Computed values

Calculations on gaseous MoCp(CO)(NO) (name: carbonyl(cyclopentadienyl)(nitrosyl)molybdenum) with r2SCAN-D4//ωB97X-D3(BJ) (remark: not checked against measurements) yield a vertical EA of 1.23 eV, an adiabatic electron affinity E$_{ea}$ of 1.56 eV and a vertical photodetachment energy of the anion of 1.98 eV. With ωB97M-V//ωB97X-D3(BJ), we obtain for gaseous Fe(CO)3(NMe3) (name: tricarbonyl(trimethylamine)iron) (remark: not checked against measurements; spin-contaminated) a vertical EA of 0.09 eV, an adiabatic electron affinity E$_{ea}$ of 0.53 eV and a vertical photodetachment energy of the anion of 1.10 eV. Calculations on gaseous CCl2BrI (name: bromodichloroiodomethane) with B2GP-PLYP-D3(BJ)//ωB97X-D3(BJ) (remark: not checked against measurements) yield a vertical EA of 0.75 eV and an adiabatic electron affinity E$_{ea}$ of 1.76 eV. Calculations on gaseous AsN (name: arsenic mononitride) with r2SCAN-D4//ωB97X-D3(BJ) (remark: not checked against measurements) yield a vertical EA of 0.45 eV, an adiabatic electron affinity E$_{ea}$ of 0.61 eV and a vertical photodetachment energy of the anion of 0.66 eV.